compound, space group, system, functional, remark, result
Rb2CdGeTe4, I-42m, -, r2SCAN+rVV10, -, formation energy per atom -0.73 eV per atom
Li2SnF6, P-31m, -, r2SCAN, -, ρ 4.28 g cm⁻³; energy above the convex hull of competing phases -69 meV per atom; crystal binding energy relative to isolated atoms 4.29 eV per atom
MoGeAs, Pnma, -, HSE06, -, theoretical E_g 0.00 eV
wurtzite-derived ZnSiN2(210), -, -, r2SCAN, may be polar, surface energy σ 2.31 J m-2
Ba6Sn2OS, P21/c, -, r2SCAN, -, ρ 4.94 g cm⁻³; energy above the convex hull of competing phases 42 meV per atom; crystal binding energy relative to isolated atoms 3.94 eV per atom
MgGeTeO6, P312, -, r2SCAN, -, formation energy per atom -1.67 eV per atom
BiTe2, C2/m, -, "HSE06, intrinsic part, bands filled at 300 K", -, spin Hall conductivity (HSE06) 448 ħ/e S/cm; HSE06 intrinsic SHC for a spin current polarized along its flow direction 125 ħ/e S/cm
Ti3Ta3N7, R3, -, PBEsol, -, ρ 9.67 g cm⁻³; energy above the convex hull of competing phases 33 meV per atom; N(E_F) 0.23 per eV per atom
WO2, P21, temperature: 300, r2SCAN, -, "maximum directional lattice thermal conductivity at 300 K from the Boltzmann transport equation with r2SCAN 33.98 W/m-K; Tr(κ_L)/3 of the isotopically pure material at 300 K (BTE, r2SCAN functional) 29.19 W/m-K; proportion of heat-carrying phonon scattering due to four-phonon interactions in an r2SCAN BTE calculation at 300 K 1.4 %; phonon mean free path at 50% cumulative lattice thermal conductivity at 300 K (BTE, r2SCAN) 145.4 nm; BTE-calculated LTC along the a axis at 300 K using r2SCAN 33.81 W/m-K; BTE-calculated b-direction phonon thermal conductivity κ_ph at 300 K in r2SCAN 24.26 W/m-K"
Pt3Si2, R-3c, -, r2SCAN, -, net magnetization 0.00 μB/atom
CaTa2CN2, P63/mmc, -, r2SCAN, -, compression modulus 245 GPa
Ta5Nb4Ni28, C2/m, -, r2SCAN, -, energy above the convex hull of competing phases 9 meV per atom; N(E_F) 0.42 per eV per atom